{"formula": "Sn3S2BrCl", "sg": "Cm", "xc": "r2SCAN-L", "electron effective mass m* [m_0]": 0.30}
{"formula": "Al7NAs6", "sg": "R3", "xc": "PBEsol", "mh* (harmonic average over directions) [m_0]": 0.582, "modulus of rigidity (Hill average) [GPa]": 43.68, "Young's modulus (Voigt–Reuss–Hill average) [GPa]": 111.4, "elastic constant C11 [GPa]": 149.3, "elastic constant C12 [GPa]": 52.18}
{"formula": "Ta2TiMo9", "sg": "Immm", "xc": "LDA", "D(E) averaged from about 0.4 eV below to about 0.4 eV above EF [states/eV per atom]": 0.597}
{"formula": "Ta2NbPtS8", "sg": "Pmm2", "xc": "rVV10", "formation energy per atom [eV/atom]": -0.9}